Simulation summary

formula, case, functional, remark, result
EtOH adsorbed on bare β-Ga2O3(010), molecularly adsorbed at 0.73 per nm², HSE06-D3//r²SCAN+rVV10, "the surface is metastable, as it has a lower form", adsorption energy (negative if bound) -1.92 eV
P42/nmc ZrO2 containing 12.5 cation% V and compensating cation vacancies on 3.12% of the cation sites, "fully relaxed Zr27V4O64 supercell, one special quasi-random structure", PBEsol, "the same calculation in r2SCAN+rVV10 missed its lab check; the tetragonal cell is distorted, and is tetragonal only on average", mean static permittivity (at fixed strain) 32.1; lowest principal static permittivity (at fixed strain) 22.4; middle principal static permittivity (at fixed strain) 34.1; highest principal static permittivity (at fixed strain) 39.7
CF4 adsorbed on θ-TaN(0001) whose next N layer is fully replaced by NH, molecularly adsorbed at 1.12 per nm², r²SCAN+rVV10, not checked against measurements; an idealized termination, adsorption energy (negative if bound) -0.21 eV
the second transition state in the aqueous cleavage of the Si-Cl bond of Si(OSiH3)3-Cl (a cluster model of SiO2 with leftover Cl) by F⁻, "3 further explicit waters, etchant at 1 mol/L, associative path; at this point: Si-Cl breaks", ωB97M-V/SMD//B3LYP-D4, -, Si-Cl Wiberg bond order (bond to the leaving group) 0.29; intrinsic atomic orbital charge on the central Si 1.88 e; intrinsic atomic orbital charge on the leaving Cl -0.73 e
isolated neutral Sr–Sb diatomic system, "collision: head-on, energy: CM frame, electronic state: lowest found", scalar-relativistic MP2, not checked against measurements, distance of closest approach (at 1000 eV) 0.697 Å; distance of closest approach (at 3000 eV) 0.4893 Å
pristine amorphous Al2O3, "reaction HfCl4 → HfCl3* + Cl* (dissociative adsorption), simulation box cross-sectional area: 1.11 nm2", r²SCAN+rVV10, one patch of a glass that a learned potential made, "highest occupied level of the slab (before the step, relative to vacuum) -7.20 eV; lowest unoccupied level of the slab (before the step, relative to vacuum) -2.90 eV; change in the cell's outward dipole (at the transition state, from the surface before the step) -0.22 e Å"
rutile cell of 8 TiO2 formula units with 2 Ti replaced with Dy and 1 O atom removed, "lowest-energy ordering found, stress-free Imm2 structure", DD-PBE0 on r²SCAN+rVV10 geometries, not checked against measurements; 4f levels left out, calculated band gap 4.26 eV
amorphous Ga-Zn oxide (Ga:Zn = 2:1), "O atom (bonded to 2 Ga and 2 Zn; 2.68 Å from the defect) at interstitial H (charge -1; as a hydroxyl; nearest metals Zn at 2.4 Å, Zn at 2.5 Å, Zn at 2.6 Å, Zn at 2.8 Å and Ga at 2.8 Å)", r²SCAN, "not checked against measurements; a learned potential made the glass; metals trap two of the electrons, and in HSE06 such forms are almost never as stable as charge +1; includes a lasting rearrangement of the glass; without the cell's charged background, about 0.2 eV higher per unit of positive charge; with the core hole its sign may differ", initial-state O 1s binding-energy shift (relative to its element's mean in the defect-free film) 0.19 eV; initial-state O 1s binding-energy shift (relative to the same atom without the defect) 0.12 eV
SiI2CH3* on Cu(111), -, rev-vdW-DF2, "some starts fell apart, so it may be short-lived", shortest bond from adsorbate I to surface Cu 2.77 Å; longest C-H bond length within the adsorbate 1.11 Å; C-Si bond length within the adsorbate 1.90 Å; Si-I bond length within the adsorbate 2.74 Å
Σ83 (735)[11-2] symmetric tilt grain boundary in fcc Al, -, PBEsol + Landauer transport, the same calculation in r2SCAN missed its lab check, specific resistance 0.350 fΩ m²; mean electron reflection probability 34.1 %; Landauer conductance per area 0.9722 ×10¹⁵ S/m²
gaseous SiH3OO, name: silylperoxyl radical, binary-encounter-Bethe (BEB) theory on Hartree-Fock orbitals with an ωB97M-V threshold, -, peak total electron-impact ionization cross section 6.32 Å²
product complex of the gas-phase ligand exchange Rh(Me-amd)(CO)2 + AlH3 → RhH(CO)2 + AlH2(Me-amd), "singlet; Me-amd: N,N'-dimethylacetamidinate", PBE0-D3(BJ)//ωB97X-D3(BJ), not checked against measurements, enthalpy at 298 K relative to the separated reactants -254.0 kJ/mol